Calculated properties

CoPtCuAl3 [Cmmm]; PET-OMat-S (machine-learned potential); incompressibility: 153 GPa